{"compound": "In-Ga-Zn oxide (amorphous, 4:2:3 metal atomic ratio)", "system": "O atom (bonded to 1 In and 2 Zn; 2.76 Å from the defect) at an O vacancy with one H 2.8 Å away (charge -1; as H on metal; the missing O was bonded to 3 In; the metals nearest to the vacant site are In at 1.9 Å, In at 2.0 Å, In at 2.5 Å, In at 3.1 Å and In at 3.2 Å)", "method": "r2SCAN", "remark": "such values missed their lab check; a learned potential made the glass; metals trap two of the electrons, and in HSE06 such forms are almost never as stable as charge +1", "oxygen-17 quadrupolar coupling C_Q [MHz]": 5.72, "asymmetry parameter η of the electric field gradient tensor": 0.88}
{"compound": "NF3 adsorbed on chlorinated monoclinic HfO2(-111), with 2.3 terminal Cl and 6.9 bridging Cl per nm²", "system": "coverage 0.76 per nm², intact", "method": "RPBE-D3//r2SCAN+rVV10", "remark": "not checked against measurements", "adsorption energy E_ads (negative = exothermic) [eV]": -0.11}
{"compound": "F/Nb(110) with 6.5 F atoms nm⁻² adsorbed on the originally clean surface", "system": "reaction F(g) → F(surface), 0.92 nm² supercell", "method": "RPBE//r2SCAN+rVV10", "remark": "r2SCAN+rVV10 missed its lab check", "integral reaction energy at this coverage, averaged from zero coverage [eV]": -5.38}
{"compound": "gaseous NbF5(NHMe2)", "system": "name: (dimethylamine)pentafluoroniobium", "method": "binary-encounter-Bethe (BEB) theory on Hartree-Fock orbitals with an ωB97M-V threshold", "remark": "not checked against measurements", "peak electron-impact TICS [Å²]": 14.6, "electron ionization (EI) cross-section peak energy [eV]": 106}